Calculated properties

At the r²SCAN+SOC level, the point defect Si_{W}× in WTi₂Si₂C₅ in R3m (40-site supercell) (remark: doubtful: the average over energy may be far from the value at the Fermi level itself, and can even change the other way) shows a DOS within ~0.4 eV of EF of 0.234 states/eV per atom.
According to HSE06, Ba₂LaTi₂O₇ in I4/mmm has a DOS within ~0.4 eV of EF of 0.229 states/eV per atom.
At the MS-PBEl level, YTiPd₆ in Pmm2 shows a DOS within ~0.4 eV of EF of 0.485 states/eV per atom.
According to HISS, a neutral N vacancy (site 4 of 4) in Zr8CN7 in P4/mmm (32-atom cell) has a DOS within ~0.4 eV of EF of 0.264 states/eV per atom.
At the PBEsol level, the point defect V_{Y}× in YMo₂Si₂C in P4/mmm (48-site supercell) shows a DOS within ~0.4 eV of EF of 0.515 states/eV per atom.
At the PBEsol level, Mg₇CuPb₄ in Fd3̄m (far configuration) shows a DOS within ~0.4 eV of EF of 0.229 states/eV per atom and a defect–defect interaction energy (negative if attractive) of 0.100 eV.
At the r²SCAN level, the point defect Ir_{W}× (site 1 of 3) in W₄IrCuAl₁₀ in P4/mmm (32-site supercell) shows a DOS within ~0.4 eV of EF of 0.391 states/eV per atom.
At the r²SCAN level, the point defect V_{Sb}× (site 1 of 2) in Sn₄Sb₃Te in Cmmm (32-site supercell) shows a DOS within ~0.4 eV of EF of 0.447 states/eV per atom.
At the TM level, Hf substituting for Ta (next to 8 W) in Ta4W3Ir in Pmmm (12.5% Hf) shows a DOS within ~0.4 eV of EF of 0.559 states/eV per atom.
According to BEEF-vdW, a neutral Mg vacancy (next to 2 Hf and 10 Mg) in CaMg14Hf in P-6m2 (32-atom cell) has a DOS within ~0.4 eV of EF of 0.586 states/eV per atom.
At the HLE17 level, the point defect Ge_{C} (site 1 of 2) in Ta₄InC₃ in P6₃/mmc (dopant: Ge, 16.7%) shows a DOS within ~0.4 eV of EF of 0.442 states/eV per atom.
At the PBEsol level, Ca2CuAu in Cmmm shows a DOS within ~0.4 eV of EF of 0.633 states/eV per atom, a Hill-averaged shear modulus GH of 23.40 GPa, a VRH-averaged elastic modulus E of 60.63 GPa, a VRH Poisson's ratio of 0.295, a longitudinal acoustic velocity (polycrystalline average) of 3.546 km s⁻¹ and an isotropic aggregate VS of 1.911 km s⁻¹.
At the r²SCAN level, the point defect Vac_{Hf}× in HfZr₂V₂N₅ in R3̄m (40-site supercell) shows a DOS within ~0.4 eV of EF of 0.416 states/eV per atom, a spin polarisation near the Fermi level of 34.73 %, a net magnetic moment of the simulation cell (spin only) of 8.518 μ_B and a largest atomic spin magnetic moment of 1.476 μ_B.
At the HSEsol level, PtCuAl in P3̄m1 shows a DOS within ~0.4 eV of EF of 0.275 states/eV per atom.
At the PBEsol level, Sc8AsPS4 in Amm2 shows a DOS within ~0.4 eV of EF of 0.584 states/eV per atom.
At the r²SCAN level, the point defect V_{Pd}× in CoPdSb₂ in P3̄m1 (36-site supercell) shows a DOS within ~0.4 eV of EF of 0.580 states/eV per atom.
At the PBEsol level, the point defect Fe_{Rh} in Heusler LiRhGa₂ (1-in-8 replacement) shows a DOS within ~0.4 eV of EF of 0.402 states/eV per atom, a spin polarisation near the Fermi level of -4.23 % and a largest atomic spin magnetic moment of 1.436 μ_B.
At the HSE06 level, Fe substituting for Ru in Ca2RuIr3Si4 in P-4m2 (1 in 4) shows a DOS within ~0.4 eV of EF of 0.339 states/eV per atom.
At the HSE06 level, Be₁₇Zr₂ in R3̄m shows a DOS within ~0.4 eV of EF of 0.137 states/eV per atom.
At the PBEsol level, USbS in P4/nmm shows a DOS within ~0.4 eV of EF of 1.773 states/eV per atom, a spin polarisation near the Fermi level of 76.81 % and a largest atomic spin magnetic moment of 2.050 μ_B.
At the mBEEF level, Zr₆AlC₄ in P2₁/m shows a DOS within ~0.4 eV of EF of 0.341 states/eV per atom.
At the r²SCAN level, W₂TiVO₈ in Imm2 shows a DOS within ~0.4 eV of EF of 0.465 states/eV per atom.
At the HISS level, Ru substituting for Si in CrB-type ScSi in Cmcm (1 in 14) shows a DOS within ~0.4 eV of EF of 0.419 states/eV per atom.
According to r²SCAN, NbFe₂In in Fm3̄m has a DOS within ~0.4 eV of EF of 0.362 states/eV per atom.
At the r²SCAN level, Pd3Ni5 in R-3m shows a DOS within ~0.4 eV of EF of 0.903 states/eV per atom, a spin polarisation near the Fermi level of -63.83 % and a largest atomic spin magnetic moment of 0.945 μ_B.
At the BEEF-vdW level, La₂ScPt₄Al₃ in C222 shows a DOS within ~0.4 eV of EF of 0.752 states/eV per atom.
According to HSE06, YRuRh₂C in Cmmm has a DOS within ~0.4 eV of EF of 0.433 states/eV per atom.
According to r²SCAN, the point defect Co_{Ir}× (next to 8 Ir and 5 Si) in Ir₃CoSi₂ in Pmc2₁ (24-site supercell) has a DOS within ~0.4 eV of EF of 0.504 states/eV per atom, a spin polarisation near the Fermi level of -11.90 %, a net magnetic moment of the simulation cell (spin only) of 7.766 μ_B and a largest atomic spin magnetic moment of 1.640 μ_B.
According to MGGAC, the point defect Ge_{Sb} in Ti₄CSb₂P in P3̄m1 (1-in-8 replacement) has a DOS within ~0.4 eV of EF of 0.598 states/eV per atom.
According to PBEsol+SOC, CoNi₂InSb in P6̄m2 has a DOS within ~0.4 eV of EF of 0.838 states/eV per atom.
At the r²SCAN level, the point defect Sb_{Ca}× (3-fold site) in Ca₅SbP₂ in I4/mcm (32-site supercell) shows a DOS within ~0.4 eV of EF of 0.242 states/eV per atom.
According to HISS, O substituting for N in HfTi3C2N2 in R-3m (1 in 8) has a DOS within ~0.4 eV of EF of 0.253 states/eV per atom.